Computed values

The band of the N-C stretch of CH3 bonded to N (mixed with the C-C stretch of CH3 bonded to C; the lower in wavenumber of 2 such; one mode per cell) at the reacting site after the step N-H* + Hf(NEtMe)4 → N-Hf(NEtMe)3* + HNEtMe on (101) facet of SiO2 (α-cristobalite) terminated by NH2 at an areal density of 4.9 nm⁻² (in-plane cell area of 1.6 nm²) was studied in GGA-PBEsol (remark: such values missed their lab check in r2SCAN+rVV10; one of several forms of this termination; the product may have lower forms), where its harmonic wavenumber equals 982 cm-1.